Calculated properties

surface-hydroxylated anatase TiO2(001) (4.7 OH_t/nm²), surface Ti atom (bonded to 4 O, and to 2 F of the adsorbate; 1.6 Å below the adsorbate-free surface's top heavy atom; one of 2 alike) beside reacted MoF6 (split into F5MoO (with O from the slab, on Ti) and F (on Ti)), 0.78 nm⁻² coverage; r²SCAN+rVV10 (remark: the real surface's full reconstruction is left out; other products may be lower); shortest Ti-O bond distance: 1.76 angstrom; distance from Ti to its farthest bonded O neighbor: 2.01 angstrom; closest Ti–F contact distance to the adsorbate: 1.92 angstrom; max. Ti-F bond length (substrate-adsorbate): 2.01 angstrom